Computed values

| crystal | symmetry | case | functional | remark | result |
|---|---|---|---|---|---|
| elementary step Si3H8* → SiH3SiHSiH3* + H* on the Si termination of tetragonal MoSi2(112) at 6.5 nm⁻² Br precoverage | - | 1.24 nm² of surface per periodic cell | harmonic transition-state theory on RPBE//rev-vdW-DF2 | the surface itself rearranges; the layer has a lower arrangement that the search missed; the layer rearranges into a higher form than its reference, and a lower one may exist; the reactant is unbound in this method, so this means little | 200 °C forward rate constant, log10(k/s⁻¹) -11.9; 300 °C forward rate constant, log10(k/s⁻¹) -7.8; 400 °C forward rate constant, log10(k/s⁻¹) -4.9 |
| reaction Ti(N(CH3)2)2Cl2* → Ti(CH3NCH2)(N(CH3)2)Cl2* + H* on Si/Ti-terminated Ti5Si3(0001) | - | - | r²SCAN+rVV10//rev-vdW-DF2 | the same calculation in rev-vdW-DF2 missed its lab check; run without spin, with rev-vdW-DF2's change with spin added; the program warned about an electronic state; the barrier may be far too high, as the path may not begin at the reactant's lowest pose; it probably has a faster way to split | activation energy from the adsorbed reactant 0.60 eV; apparent activation energy relative to the gas-phase reactant -3.08 eV |
| vanadium metal (V) | No. 229 | B interstitial, in 1 bar B2H6 + 1 bar H2, provided no compound precipitates | PBEsol on rescaled r²SCAN geometries | the same calculation in r2SCAN missed its lab check on heats of solution; run without spin, though r2SCAN would give the crystal moments; beyond the dilute limit, so only a formal value | log₁₀ solubility of B (B/host atomic ratio) at 100 °C 4.7; log₁₀ solubility of B (B/host atomic ratio) at 400 °C 5.1; log₁₀ solubility of B (B/host atomic ratio) at 800 °C 5.3 |
| sodium in place of an nickel atom in amorphous Ni50Zr50 | - | arithmetic mean over sites | r2SCAN | not checked against measurements; a learned potential made the glass; only 1 site gave a value; sites were chosen for an easy hop of the host's atom | binding energy to a neighboring Ni vacancy (positive = attractive) 0.19 eV; migration energy for exchange with a neighbouring Ni vacancy 0.12 eV |
| m-hafnium(IV) oxide | - | Li–Mg complex (Li(i)–Mg(Hf)), ground-state structure at each charge state q | HSE06 | not checked against measurements | change in defect formation energy at -1.5% volumetric strain under hydrostatic deformation, charge state -1, Fermi level at the VBM 44 meV; change in defect formation energy at +1.5% volumetric strain under hydrostatic deformation, charge state -1, Fermi level at the VBM -29 meV; change in defect formation energy at -2% biaxial strain in the (001) plane for charge state -1, with the Fermi level at the VBM 77 meV; change in defect formation energy at +2% biaxial strain in the (001) plane for charge state -1, with the Fermi level at the VBM -57 meV; formation energy change ΔE_form at the VBM for defect charge -1 (uniaxial stress ∥ [100], -1% strain) 60 meV; formation energy change ΔE_form at the VBM for defect charge -1 (uniaxial stress ∥ [100], +1% strain) -58 meV |
| the reaction ZnCl2* → ZnCl* + Cl* on Ru(0001) precovered with 15.7 Zn per nm² | - | 1.02 nm² cell | harmonic transition-state theory on optB88-vdW//rev-vdW-DF2 | the same calculation in rev-vdW-DF2 missed its lab check on clean surfaces' barriers | 200 °C forward rate constant, log10(k/s⁻¹) 11.9; 300 °C forward rate constant, log10(k/s⁻¹) 12.0; 400 °C forward rate constant, log10(k/s⁻¹) 12.0; 300 °C reverse rate constant per site at unit coverages, log10(k/s⁻¹) 11.1; log10 of the reaction probability per gas-surface collision at 300 °C 0.0 |
| gaseous OsF6 | - | from the crystal with space group Pnma, 4 formula units per primitive cell | r²SCAN on an unrelaxed geometry taken from a crystal | - | S = 0 state energy relative to S = 1 83 kJ mol⁻¹ |
| gaseous SnH2(NMe3) | - | name: dihydrido(trimethylamine)tin | G0W0@ωB97X-D3(BJ)//ωB97X-D3(BJ) | not checked against measurements | binding energy of occupied level 2 counted down from the HOMO, degenerate levels counted once 9.9 eV; binding energy of occupied level 3 counted down from the HOMO, degenerate levels counted once 10.7 eV; binding energy of occupied level 4 counted down from the HOMO, degenerate levels counted once 13.8 eV; binding energy of occupied level 5 counted down from the HOMO, degenerate levels counted once 14.1 eV; binding energy of occupied level 6 counted down from the HOMO, degenerate levels counted once 14.5 eV; binding energy of occupied level 7 counted down from the HOMO, degenerate levels counted once 14.7 eV |
| non-crystalline In–Ga–Zn oxide with [In]:[Ga]:[Zn] = 2:1:3 | - | O atom (of a hydroxyl; neighbours Zn at 2.06 Å (which has 4 O), In at 2.28 Å (5 O), In at 2.38 Å (5 O); H at 0.981 Å; 0.98 Å from the defect) at interstitial H (charge +1; as a hydroxyl; nearest metals Zn at 2.4 Å, In at 2.7 Å, In at 2.7 Å, Zn at 2.9 Å and Zn at 3.0 Å), 1 eV broadening, energies calibrated against the measured ZnO peak | r²SCAN with half a core hole | not checked against measurements; a learned potential made the glass | O K-edge σ_abs at peak 1 of 2 0.82 Mb; cross section at the 2nd of 2 maxima in the O K-edge NEXAFS 1.47 Mb |
| amorphous In-Ga mixed oxide with a molar In-to-Ga ratio of 1:2 | - | O atom (bonded to 2 In and 2 Ga; to 2 In and 1 Ga without the defect; 2.57 Å from the defect) at an O vacancy (charge 0; the missing O was bonded to 1 In and 3 Ga; nearest metals Ga at 1.6 Å, Ga at 1.7 Å, Ga at 2.3 Å, In at 2.7 Å and Ga at 3.2 Å) | HSE06 on r²SCAN geometries | such values missed their lab check; a learned potential made the glass | ¹⁷O C_Q -3.03 MHz |
| interstitial O near the interface of amorphous HfO2 on amorphous InGaZn4O7 | - | 0.5 Å into the amorphous InGaZn4O7 from interface 1, bonded to 1 Ga + 1 In + 2 Zn at charge 0, bonded to 1 Ga + 1 In + 2 Zn at charge -2 | TASK | one site in one model; shallow levels aren't counted; includes a wider rearrangement of the stack; the defect moves or rebonds away from this site | equilibrium charge state for EF = E_VBM of a-InGaZn4O7 0.00 e; equilibrium charge state at EF = EC in a-InGaZn4O7 -2 e |
| amorphous In-Ga oxide (In:Ga = 1:1) | - | O atom (neighbours Ga at 1.88 Å (which has 4 O), In at 2.10 Å (6 O), In at 2.13 Å (4 O); 3.15 Å from the defect) at an O vacancy holding one H (charge -1; as H on metal; the missing O was bonded to 2 In and 2 Ga; nearest metals Ga at 2.3 Å, In at 2.3 Å, Ga at 2.5 Å, In at 2.7 Å and Ga at 2.8 Å) | HSE06 on r²SCAN geometries | such values missed their lab check; a learned potential made the glass; it may ionize in a larger cell; metals trap two of the electrons, and in HSE06 such forms are almost never as stable as charge +1 | ¹⁷O C_Q 4.55 MHz; electric field gradient asymmetry parameter 0.59 |
| AlF/Rh(100) adsorption system | - | - | rev-vdW-DF2 | this method missed its lab check on binding energies | ΔG_ads (harmonic approximation, 200 °C, 10 Pa) -2.43 eV; ΔG_ads (harmonic approximation, 300 °C, 10 Pa) -2.19 eV; ΔG_ads (harmonic approximation, 400 °C, 10 Pa) -1.96 eV |
| t-Hf0.5Zr0.5O2 (P42/nmc) | - | on a (101) polar-phase template at 0% epitaxial strain, in its own energetically favored orientation, one Hf16Zr16O64 quasirandom configuration | HSE06 on r²SCAN+rVV10 geometries | not checked against measurements | highest occupied energy level vs. that of the ferroelectric Pca2_1 film, aligned on the anions -0.19 eV; CBO with respect to the polar Pca21 film, aligned at the anions 0.06 eV |
| saddle point for the gas-phase In(CH3)2Cl + HCl → In(CH3)Cl2 + CH4 protonolysis reaction | - | singlet PES | ωB97X-D3(BJ) | - | r_In–C (breaking bond) 2.26 Å; MBO(In–C) for the breaking bond 0.71; r_H–Cl (breaking bond) 1.49 Å; MBO(H–Cl) for the breaking bond 0.56; length of the forming In–Cl bond 2.65 Å; forming-bond In-Cl Mayer BO 0.42 |
| 4H-carborundum | - | Ir interstitial, 4H polytype, charge +2, spin 1/2, about Cs symmetry, nucleus: Ir with 6 C at 2.17 to 2.36 Å and 5 Si at 2.18 to 2.63 Å, part of the defect and with the most spin | PBEsol on HSE06 geometries | transition-metal guests' couplings missed their lab check; this charge is never the stable one; sensitive to the k-mesh; the orbital term is left out, and may be large; the isotropic part lacks core polarization | anisotropic ¹⁹³Ir hyperfine constant b (A∥ = a + 2b) 13.8 MHz |
| zinc-blende aluminium antimonide | - | K interstitial, μi = μi(pure element) for every species | HSE06 | a lower state may be missing; not checked against measurements | defect formation enthalpy with the Fermi energy at midgap 1.68 eV; favored charge state for the Fermi level at the gap center 1 e; formation energy E_f of the defect with charge +1 for a Fermi level at the top of the valence band 0.80 eV |
| SiBr2N(CH3)2 adsorbed on the (131) surface of C54-phase TiSi2 with mixed Si/Ti termination (lattice parameters a < b < c) | - | - | RPBE//rev-vdW-DF2 | the same calculation in rev-vdW-DF2 missed its lab check; a bond is so stretched that an adsorbate may be little more than its pieces; some starts fell apart, so it may be short-lived | formation energy w.r.t. CH4(g), NH3(g), SiH4(g), HBr(g) and H2(g) -0.57 eV |
| amorphous Al2O3 on bixbyite In2O3(001) | - | O vacancy with added Cl (charge +1; 2.5 Å into the bixbyite In2O3 from the interface; nearest its centre are Cl at 0.0 Å, In at 2.4 Å and In at 2.5 Å) in a stack | PBEsol on HSE06 geometries | atoms' shifts narrowly missed their lab check; one small model of the interface; includes a wider rearrangement of the stack | defect-induced O 1s core-level binding energy shift (initial-state approximation, mean of 3 atoms at 3.1 Å from the defect centre, lower-valued of 2 groups there) 0.21 eV; defect-induced ΔEB(O 1s) (initial state, one atom 3.1 Å from the defect center, higher of 2 distinct values there) 0.27 eV; initial-state O 1s XPS shift produced by the defect at a single atomic site 3.3 Å from its center 0.17 eV; initial-state O 1s XPS shift produced by the defect at a single atomic site 3.4 Å from its center 0.17 eV; defect-induced In 3d core-level binding energy shift (initial-state approximation, mean of 2 atoms at 3.6 Å from the defect centre, lower-valued of 2 groups there) 0.28 eV; defect-induced ΔEB(In 3d) (initial state, one atom 3.6 Å from the defect center, higher of 2 distinct values there) 0.36 eV |
| ScAl7N8 | No. 8 | Ar interstitial, ordered phase of the alloy | DD-RSH-CAM | the carriers may be the host's own; a lower state may be missing; a further charge may be stable; this method missed its lab check | lower limit of the stable charge states 0.00 e |
| sapphire (aluminum(III) oxide) | - | Ir interstitial, charge 0, spin 1/2, about C1 symmetry, nucleus: O with 4 Al at 1.91 to 2.04 Å and 1 Ir at 2.36 Å, 2.36 Å from the atom with the most spin | HSE06 | this charge is never the stable one | ¹⁷O A-tensor eigenvalue of smallest magnitude -59.5 MHz; principal component of A(¹⁷O) with the second-largest magnitude -59.6 MHz; largest-magnitude principal value of the ¹⁷O hyperfine tensor -89.1 MHz; core contribution to the ¹⁷O Fermi contact term 6.99 MHz |
| amorphous Ga-Zn oxide (Ga:Zn = 1:5) | - | O atom (bonded to 4 Zn; 3.83 Å from the defect) at interstitial H (charge -1; as a hydroxyl; nearest metals Zn at 2.3 Å, Zn at 2.5 Å, Zn at 2.8 Å, Zn at 3.0 Å and Zn at 3.4 Å) | r2SCAN | such values missed their lab check; a learned potential made the glass; metals trap two of the electrons, and in HSE06 such forms are almost never as stable as charge +1; includes a lasting rearrangement of the glass | ¹⁷O C_Q -2.10 MHz; electric field gradient asymmetry parameter 0.79 |
| gaseous IrCp(vtms)(CO) | - | name: carbonyl(cyclopentadienyl)(vinyltrimethylsilane)iridium | ωB97X-D3(BJ) | - | Ir partial atomic charge (Hirshfeld) 0.14 e; q_Hirshfeld(Cp) 0.04 e; Hirshfeld charge on the vinyltrimethylsilane ligand -0.13 e; CO ligand charge (Hirshfeld) -0.05 e |
| α-cristobalite SiO2(101) with 4.9 single silanols per nm² | - | band of the Hf-N stretch of NH bonded to Hf and N (mixed with the motion of the slab's own bonds; one mode per cell) at the reacting site after the step O-HfCl3* + Me2NNH2 → O-HfCl2(NHNMe2)* + HCl (earlier: HfCl4 binds at O-H and loses Cl as HCl), 1.6 nm² cell | PBEsol | not checked against measurements; the product may have lower forms; less sure, as it couples to atoms that were held | IR intensity per cell with the field normal to the surface 16 km/mol |
| Ga substituting for Sn next to a S vacancy in free-standing monolayer 1T-SnS2 | - | - | rev-vdW-DF2 | - | favoured charge state q for EF in the middle of the gap 1 e |
| first transition state in the aqueous oxidation of the Si-H bond of SiH2(SiH3)-H (a cluster model of silicon) by H2O2 with NH3 | - | 3 further explicit waters, etchant at 1 mol/L, its parts already together, multistep oxidation; at this point: Si-O forms | ωB97M-V/SMD//B3LYP-D4 | - | Wiberg bond index of the Si–H bond to the leaving group 0.92; IAO partial charge of the central Si 0.47 e; IAO charge on the leaving H -0.17 e; Si-O Wiberg bond order (forming bond) 0.22 |
| amorphous Ga-Zn oxide (Ga:Zn = 2:1) | - | Zn atom (bonded to 5 O; 2.55 Å from the defect) at interstitial H (charge -1; as a hydroxyl; nearest metals Zn at 2.4 Å, Ga at 2.4 Å, Ga at 2.4 Å, Zn at 2.5 Å and Ga at 2.6 Å) | r2SCAN | not checked against measurements; a learned potential made the glass; metals trap two of the electrons; includes a lasting rearrangement of the glass; without the cell's charged background, about 0.2 eV higher per unit of positive charge; with the core hole its sign may differ | ΔEB(Zn 1s, initial state) with respect to the pristine-film Zn average -0.34 eV; Zn 1s binding energy shift without final-state effects, relative to the same atom in the absence of the defect 0.33 eV |
| cubic (zinc blende) Al0.67Sc0.33N with 2.08% cation substitution by Hf and 2.08% anion substitution by C | - | 0 GPa, Al31Sc16HfCN47 quasirandom supercell, single configuration | r²SCAN+rVV10 | not checked against measurements | ΔE vs. wurtzite (B4) 111.7 meV per formula unit |
| single H adatom on the Pd(111) surface | - | - | RPBE | the same calculation in r2SCAN+rVV10 missed its lab check on barriers; the slab's magnetism may be an artefact | lowest-barrier direction's hop activation energy 0.148 eV |
| monoclinic ZrO2 | P21/c | Ca on Zr's site next to Cl on O's site, charge -1, on the O site with 3 Zr at 2.05 to 2.16 Å, atom: Cl with 4 Zr at 2.43 to 3.25 Å, 9 O at 2.62 to 3.03 Å and 1 Ca at 2.66 Å, part of the defect | PBEsol ΔSCF on r²SCAN geometries | such values missed their lab check, which had only other elements | Cl 2p core-level shift with respect to Cl_O in the +1 charge state -0.57 eV |
| individual P atom on a defect-free, free-standing trigonal prismatic (1H) WS2 monolayer | - | - | r²SCAN+rVV10 | the atom probably desorbs more easily than it passes | zero-point energy correction to the permeation barrier from the adsorption site 0.04 eV |
| interfacial In dangling bond backed by two P and one O, with H added, in HfO2 on In-terminated InP(001) | - | 1.0 Å into InP from its cation-terminated (001) underside, which forms interface 2 with HfO2 | r2SCAN | one site in one model; a lower structure may be missing; a form with H as a separate proton is probably lower; not checked against measurements | H passivation (binding) energy vs. interstitial H at 6.1 Å depth in InP, EF − E_VBM = 0 in InP, positive if bound -1.06 eV |